{"formula": "GaHfNI", "sg": "Cmcm, #63", "xc": "r2SCAN+rVV10", "formation energy [eV per atom]": -1.2}
{"formula": "Cs₃Sc(BO₃)₂", "sg": "P2₁, #4", "xc": "r2SCAN", "formation energy [eV per atom]": -2.6}
{"formula": "uvarovite (Ca₃Cr₂Si₃O₁₂)", "xc": "r2SCAN", "formation energy [eV per atom]": -3.1, "experiment": "formation enthalpy -6034.6 kJ/mol, or -3.1272 eV/atom (uvarovite, 298 K)"}
{"formula": "Fe₂Pd", "sg": "P4/mmm, #123", "xc": "r2SCAN", "formation energy [eV per atom]": -0.1}
{"formula": "Li₂Ca₈O₉", "sg": "P3̄m1, #164", "xc": "r2SCAN", "formation energy [eV per atom]": -3.0}
{"formula": "Te₃Se₃", "sg": "R3, #146", "xc": "r2SCANh", "formation energy [eV per atom]": 0.0}
{"formula": "CdSn₄Te₅", "sg": "P3m1, #156", "xc": "r2SCAN+rVV10", "formation energy [eV per atom]": -0.3}
{"formula": "BaCdSiS4", "sg": "Ama2", "xc": "PBEsol", "formation energy [eV per atom]": -1.2}
{"formula": "IrTe₅", "sg": "P3̄m1, #164", "xc": "vdW-DF-cx", "formation energy [eV per atom]": -0.1}
{"formula": "MgB₂C", "sg": "Cmcm, #63", "xc": "r2SCAN", "formation energy [eV per atom]": -0.1}
{"formula": "ScHf", "sg": "P4/nmm, #129", "xc": "r2SCAN+D4", "formation energy [eV per atom]": 0.1}
{"formula": "Sc4HfN5", "sg": "Immm", "xc": "r2SCAN", "formation energy [eV per atom]": -2.2}
{"formula": "AgAuSiSe3", "sg": "Cc", "xc": "r2SCAN+rVV10", "formation energy [eV per atom]": -0.2}
{"formula": "CaCoO₃", "sg": "Imma, #74", "xc": "r2SCAN", "formation energy [eV per atom]": -1.9}
{"formula": "Pt2InSe3", "sg": "P-3m1", "xc": "r2SCAN+rVV10", "formation energy [eV per atom]": -0.5}
{"formula": "Ca₂BAsN₄", "sg": "I4̄, #82", "xc": "r2SCAN", "formation energy [eV per atom]": -0.8}
{"formula": "Na₃AgTe₂", "sg": "Ibam, #72", "xc": "r2SCAN+rVV10", "formation energy [eV per atom]": -0.8}
{"formula": "IrB", "sg": "F4̄3m, #216", "xc": "HSE06", "formation energy [eV per atom]": 0.0}
{"formula": "MgZrTe₂IBr", "sg": "P3m1, #156", "xc": "r2SCAN+rVV10", "formation energy [eV per atom]": -1.2}
{"formula": "GaP₃N₆", "sg": "I4̄2d, #122", "xc": "r2SCAN", "formation energy [eV per atom]": -0.5}
{"formula": "Nb2BeSi3", "sg": "Amm2", "xc": "r2SCAN", "formation energy [eV per atom]": -0.4}
{"formula": "IrPS", "sg": "Pca2₁, #29", "xc": "r2SCAN", "formation energy [eV per atom]": -0.9}
{"formula": "MgIn₂Cl₆", "sg": "R3, #146", "xc": "r2SCAN+rVV10", "formation energy [eV per atom]": -1.5}
{"formula": "Ac₄Mg₃Cd₅Al₈", "sg": "P4̄m2, #115", "xc": "r2SCAN", "formation energy [eV per atom]": -0.4}